Task: estimate the DFT (PBEsol) result for TiGe2 [P6222].
Answer: magnetization M 0.00 μB per atom

Task: estimate the r2SCAN meta-GGA result for Tl2Te2O7 [Imma].
Answer: magnetization M 0.00 μB per atom

Task: estimate the r2SCAN+D4 result for Zn2Ti2N [P-3m1].
Answer: magnetization M 0.00 μB per atom

Q: What does r2SCAN+rVV10 give for ordered WTe0.5Se0.5S [Pm]?
A: The magnetization M is 0.00 μB per atom.